First-principles data

## NbMo2Pt (space group P4/mmm, no. 123)
PBEsol results
bulk modulus: 260 GPa